DFT results

r²SCAN predicts that SiGe (F-43m) with a substitutional selenium concentration of 1.5×10²¹ cm⁻³ (6.25% of the silicon sublattice) (ordered alloy, periodic array of neutral dopants, at the undoped r2SCAN lattice, a competing form, site symmetry 3m) (remark: not checked against measurements) has an energy relative to the preferred configuration with -43m site symmetry of 0.45 eV, an average bond length around Se of 2.655 Å, a shortest distance from Se to an atom in its first coordination shell of 2.483 Å, a longest Se nearest-neighbor bond length of 3.169 Å and a distance of Se from the ideal lattice position of 0.98 Å. r²SCAN predicts that Ge-substituted AlP (F-43m, 3.12% Ge occupancy on the P site, 7.6×10²⁰ cm⁻³) (periodic array of neutral dopants, at the undoped r2SCAN lattice, a competing form, site symmetry 3m) (remark: not checked against measurements) has an energy relative to the preferred configuration with -43m site symmetry of -0.03 eV, an average bond length around Ge of 2.462 Å, a shortest distance from Ge to an atom in its first coordination shell of 2.423 Å, a longest Ge nearest-neighbor bond length of 2.577 Å, a distance of Ge from the ideal lattice position of 0.10 Å and a magnetic moment per dopant atom of 1 μB.